Calculated properties

crystal  space group  system  functional  remark  formation energy [eV]
MgCd2ZnTe4  Pmm2  neutral Mg-site vacancy (VMg), relative to the pure elements, supercell of 32 atoms  r2SCAN  -  4.00
Hf3TiN4  Cmmm  neutral Ti-site vacancy (VTi), relative to the pure elements, supercell of 32 atoms  mBEEF  doubtful: it includes the strain energy of another functional's geometry  1.31
Sc4TeSe3  Pmmm  neutral Se-site vacancy (VSe) (site 1 of 2), relative to the pure elements, supercell of 32 atoms  PBEsol  -  3.80
TaV2Ru  F-43m  neutral vanadium-site vacancy (v(V)) (next to 4 Ta and 4 V), relative to the pure elements, supercell of 32 atoms  r2SCAN  -  1.85